CaPd3Bi (Imma), neutral Bi-on-Ca antisite, 30-atom cell, from the pure elements by PET-OMat-S (machine-learned potential) => E_form 1.59 eV
Cu2FePt9 (P4/mmm, no. 123), neutral Pt vacancy (site 1 of 4), 48 atoms per supercell, pure elements as reference by PBEsol (remark: not the ground state) => E_form 1.54 eV